DFT results

r2SCAN+rVV10 gives the reaction O-H* + MoO2Cl2 → O-MoO2Cl* + HCl at a full inhibitor layer of (dimethylamino)trimethylsilane (bound by SiMe3(NMe2) + H* → SiC3H9* + C2H7N; 3.1 per nm²), less one molecule per cell, on hydroxylated monoclinic HfO2(-111), with 2.3 terminal OH and 2.3 bridging OH per nm² (1.31 nm² cell) (remark: not checked against measurements; a lower path may exist; the reference layer relaxed to a lower form; the top may be a constrained point on the way into the layer) a ΔE‡ relative to the separated reactants of -0.20 eV and a transition-state destabilization by the inhibitor (positive if raised), inhibited minus uninhibited surface at their respective best sites of 1.80 eV.